Simulation summary

P4/nmm SnO(001) on Cmce BaSiN2(010)
functional: r²SCAN+rVV10 with HSE06 band edges
valence offset (film less substrate): 0.0695 eV
conduction offset (film less substrate): -3.83 eV